Simulation summary

Cd3Hg3S2Te4 (Pm, no. 6), selenium dopant on a tellurium site (Se_Te) (site 2 of 4), 1 of 8 replaced
functional: r2SCAN+D3(BJ)-ATM+SOC
substitution energy: -0.2 eV

NbS (P-3m1, no. 164), scandium dopant on a niobium site (Sc_Nb), 1 of 18 replaced
functional: PET-OMat-S (machine-learned potential)
substitution energy: -2.0 eV

A15 Mo3Al (Pm-3n), Zr substituting for Al, 1 in 8
functional: r2SCAN
substitution energy: 2.0 eV

RuAl2 (Fddd, no. 70), osmium dopant on a ruthenium site (Os_Ru), 1 of 8 replaced
functional: r2SCAN
substitution energy: 0.4 eV

TaNi3 (Pm-3n), Fe substituting for Ni, 1 in 24
functional: r2SCAN
substitution energy: 0.4 eV

C15 NbCr2, lead dopant on a niobium site (Pb_Nb), 1 of 8 replaced
functional: rev-vdW-DF2
remark: doubtful: it includes the strain energy of another functional's geometry
substitution energy: 2.0 eV

ScIn4GaN6 (P3, no. 143), germanium dopant on an indium site (Ge_In) (site 1 of 2), 1 of 12 replaced
functional: LDA
remark: doubtful: it includes the strain energy of another functional's geometry
substitution energy: -0.4 eV

FeSn2 (Fmmm), As substituting for Fe, 1 in 12
functional: SOGGA
remark: doubtful: it includes the strain energy of another functional's geometry
substitution energy: 2.0 eV